| Compound | Symmetry | System | Functional | Remark | Result |
|---|---|---|---|---|---|
| rhombohedral CsLi2P | R-3m | - | PET-MAD-S 1.6 (machine-learned potential) | - | lowest Γ-point phonon frequency excluding acoustic modes (imaginary reported as negative) 47.86 1/cm; mean phonon thermal conductivity κph at a temperature of 300 K 2.750 W/(m K); phonon thermal conductivity κph in the plane normal to c at 300 K 3.652 W/(m K); c-axis κ_lat at 300 K 0.947 W/(m K); Tr(κL)/3 at 300 K with zero isotopic mass variance 2.853 W/(m K) |
| hexagonal TiHfCAs | P-6m2 | - | r2SCAN meta-GGA | - | volume per atom 14.6 Å3/atom |
| trigonal Ta5NbS6 | P-31m | - | r2SCAN meta-GGA | - | electronic DOS in a window of about ±0.4 eV centered on the Fermi energy 0.554 states/eV per atom; ω_max(Γ) of the simulation cell 375.1 1/cm; mixing energy relative to NbS and TaS in the P63/mmc structure -1.915 meV per atom |
| Cd4MgSe4Te | Imm2 | - | r2SCAN meta-GGA | doubtful | mh* (harmonic average over directions) 0.330 mₑ |
| PdGe | P213 | on the lattice of NiGe | r2SCAN+SOC | - | calculated Eg 0.00 eV |
| hexagonal Zr5NbN6 | P-6m2 | - | HSE06 hybrid DFT | - | calculated Eg 0.00 eV |
| tetragonal Rb2CdF4 | I4/mmm | - | HSEsol | - | calculated Eg 5.72 eV |
| tetragonal Hf2Si3C5 | I-4m2 | - | DFT (PBEsol) | - | E_f -0.11 eV per atom |
| monoclinic Ca2SiSe5 | Cm | - | HISS | - | calculated smallest direct gap 1.948 eV; mh* (harmonic average over directions) 0.647 mₑ |
| orthorhombic Nb4Pt | Fmmm | - | r2SCAN meta-GGA | - | electronic DOS in a window of about ±0.2 eV centered on the Fermi energy 1.035 states/eV per atom |
| hexagonal LaCu3Al2 | P6/mmm | - | r2SCAN meta-GGA | - | ρ 6.313 g/cc; avg. NN distance rNN 2.628 Å; lattice parameter a 5.412 Å; unit cell dimension c 3.977 Å; average Cu-site bond length (8 nearest neighbors) 2.617 Å |
| trigonal BaH2CdO2Cl2 | P3m1 | - | DFT (PBEsol) | - | compression modulus 42 GPa |
| cubic LiHfPtIn | F-43m | - | r2SCAN meta-GGA | - | mh* (harmonic average over directions) 0.543 mₑ |
| Zr3TiSi4 | Pm | - | MACE-MPA-0 (machine-learned potential) | - | compression modulus 150 GPa |
| hexagonal SrLiAs | P-6m2 | - | r2SCAN meta-GGA | - | E_f -1.13 eV per atom |
| tetragonal TaRuRhAl | I-4m2 | - | PET-OMAD-S (machine-learned potential) | - | C44 114.5 GPa; VRH Poisson's ratio 0.313; polycrystalline longitudinal sound velocity 5.542 km s⁻¹; polycrystalline shear wave velocity 2.892 km s⁻¹; Debye temperature (elastic) 395.4 K |